NbO$_{4}$Rh(100) surface (space group I4$_{1}$md); r²SCAN; ionization potential: 6.29 eV
CrGaO$_{3}$(100) surface (space group C2/c); r²SCAN; ionization potential: 5.88 eV
IrSbSe$_{4}$(001) surface (space group P2$_{1}$/c); r2SCAN+rVV10; ionization potential: 4.93 eV
AgGaMgTe$_{3}$(010) surface (space group Cc); r²SCAN; ionization potential: 5.40 eV
Ag$_{2}$CdGeS$_{4}$(001) surface (space group I$\bar{4}$2m); r²SCAN; ionization potential: 5.37 eV
alpha-MgO$_{4}$S(112) surface; r2SCAN+rVV10; ionization potential: 8.34 eV
AgAlSe$_{4}$Zn$_{2}$(102) surface (space group I$\bar{4}$2m); r2SCAN+rVV10; ionization potential: 5.90 eV
monoclinic As$_{2}$Te$_{3}$(100) surface; r2SCAN+D4; ionization potential: 4.85 eV
Cu$_{2}$Se$_{2}$SnTe$_{2}$Zn(100) surface (space group C2); r²SCAN; ionization potential: 4.84 eV
MgO$_{4}$PtZn(110) surface (space group P4$_{1}$22); r²SCAN; ionization potential: 5.47 eV
GaO$_{3}$Sc(100) surface (space group C2/m); r²SCAN; ionization potential: 6.74 eV
BaLaMgRuO6 (space group I-4), (100) surface; r²SCAN; ionization potential: 5.52 eV
Sm6OsO12 (space group R-3), (0001) surface; r²SCAN (remark: 4f levels left out); ionization potential: 4.79 eV
CuKS$_{3}$Zr(010) surface (space group Cmcm); r²SCAN; ionization potential: 2.13 eV
OSSb$_{2}$Se(01$\bar{1}$) surface (space group C2/m); r2SCAN+rVV10; ionization potential: 5.35 eV
B$_{4}$O$_{7}$Pb(010) surface (space group Pmn2$_{1}$); r2SCAN+rVV10; ionization potential: 6.89 eV
Ag$_{2}$S(010) surface (space group Cmcm); r2SCAN+rVV10; ionization potential: 6.14 eV
CdRb$_{2}$S$_{4}$Sn(110) surface (space group I$\bar{4}$2m); r²SCAN; ionization potential: 3.78 eV
LaMnO$_{6}$SbSr(010) surface (space group Pc); r2SCAN+U; ionization potential: 4.92 eV
Al$_{2}$O$_{5}$Si(110) surface (space group Pnnm); r²SCAN; ionization potential: 7.75 eV
Mg$_{3}$S$_{2}$Se(010) surface (space group Cc); r2SCAN+rVV10; ionization potential: 6.58 eV
Li2Ti2O5 (space group Ccc2), (010) surface; r²SCAN; ionization potential: 6.75 eV
HfMg$_{2}$O$_{4}$(100) surface (space group C2/m); r²SCAN; ionization potential: 6.59 eV
AsBiMnO$_{5}$(100) surface (space group P$\bar{1}$); r2SCAN+U; ionization potential: 4.83 eV
BaF$_{6}$Ti(11$\bar{2}$0) surface (space group R$\bar{3}$m); r2SCAN+U+rVV10; ionization potential: 9.42 eV
Ca$_{3}$MgTe$_{4}$(201) surface (space group Cmmm); r²SCAN; ionization potential: 4.97 eV
Cd$_{2}$SSe(110) surface (space group I$\bar{4}$2d); r2SCAN+rVV10; ionization potential: 6.13 eV
Cd$_{4}$O$_{5}$Zn(010) surface (space group Cmc2$_{1}$); r²SCAN; ionization potential: 5.68 eV
zircon-type GeO$_{4}$Th(100) surface; r²SCAN; ionization potential: 7.29 eV
paraelectric P$_{2}$S$_{6}$Sn$_{2}$(011) surface; r2SCAN+rVV10; ionization potential: 5.88 eV
Ca$_{2}$NbO$_{6}$Y(10$\bar{1}$) surface (space group P2$_{1}$/c); r²SCAN; ionization potential: 5.82 eV
Cu$_{3}$S$_{3}$Sb(021) surface (space group P2$_{1}$2$_{1}$2$_{1}$); r2SCAN+rVV10; ionization potential: 4.92 eV